Simulation summary

corundum (Al₂O₃), substitutional Si on the Al site neighboring H at an interstitial site, charge +1, spin 1/2, about C1 symmetry, nucleus: O with 1 Si at 1.84 Å, 3 Al at 1.91 to 2.01 Å and 1 H at 2.06 Å, 2.06 Å from the atom with the most spin by PBEsol on HSE06 geometries (remark: this charge is never the stable one) => isotropic hyperfine parameter a for ¹⁷O -41.9 MHz, uniaxial hyperfine constant b of the oxygen-17 nucleus (A∥ = a + 2b) -7.73 MHz, atomic spin population (Voronoi partitioning) 0.045 electrons
gas-phase ion-pair formation e⁻ + RhCp(CO)(SMe2) → RhCp(SMe2)⁻ + CO⁺ + e⁻ by r2SCAN-D4//ωB97X-D3(BJ) (remark: not checked against measurements) => reaction threshold energy from thermochemistry at 0 K 15.72 eV
amorphous 1:3:6 indium-gallium-zinc oxide, Zn atom (bonded to 5 O; 3.16 Å from the defect) at an O vacancy (charge +2; the missing O was bonded to 1 In, 1 Ga and 1 Zn; nearest metals Ga at 2.3 Å, Zn at 2.4 Å, In at 2.5 Å, Ga at 2.7 Å and Zn at 3.2 Å) by LAK on r2SCAN geometries (remark: such values missed their lab check; a learned potential made the glass) => C_Q(⁶⁷Zn) 17.2 MHz
a-Ga-Zn-O (cation ratio Ga:Zn = 5:1), O atom (bonded to 2 Ga and 1 Zn; to 3 Ga and 1 Zn without the defect; 2.08 Å from the defect) at an O vacancy holding two H (charge +2; as one H on metal and a hydroxyl; the missing O was bonded to 3 Ga; nearest metals Ga at 1.8 Å, Ga at 1.9 Å, Ga at 2.2 Å, Ga at 3.4 Å and Ga at 3.7 Å) by DFT-r2SCAN (remark: such values missed their lab check; a learned potential made the glass) => oxygen-17 quadrupolar coupling C_Q 6.20 MHz, ηQ 0.54
the gas-phase protolysis Al(CH3)2Cl + HI → Al(CH3)2I + HCl by PW6B95-D3(BJ)//ωB97X-D3(BJ) (remark: the same calculation in ωB97M-V missed its lab check on activation energies; the saddle lies below the separated products) => enthalpy of the singlet transition state relative to the separated reactants at 298 K -8.4 kJ mol⁻¹
NH₂ adsorbed on the α-quartz SiO₂ (0001) surface (9.7 geminal silanols nm⁻²), 0.70 intact molecules per nm² by HSE06-D3//r2SCAN+rVV10 (remark: the same calculation in r2SCAN+rVV10 missed its lab check) => E_ads (negative for stable adsorption) -0.41 eV
a-Ga-Zn-O (cation ratio Ga:Zn = 2:1), Ga atom (bonded to 4 O; 2.81 Å from the defect) at an O vacancy holding two H (charge +2; as one H on metal and a hydroxyl; the missing O was bonded to 3 Ga; nearest metals Ga at 1.6 Å, Ga at 2.0 Å, Ga at 2.3 Å, Zn at 3.1 Å and Ga at 3.2 Å) by LAK on r2SCAN geometries (remark: such values missed their lab check; a learned potential made the glass) => gallium-71 quadrupolar coupling C_Q -20.0 MHz
C40 VSi₂ [#180] by LAK (remark: not checked against measurements) => ρ₀λ product along a (constant mean free path approximation) 18.4 ×10⁻¹⁶ Ω m², ρ₀λ product along c (constant mean free path approximation) 17.2 ×10⁻¹⁶ Ω m², direction-averaged ρ₀λ product (constant mean free path approximation) 18.0 ×10⁻¹⁶ Ω m²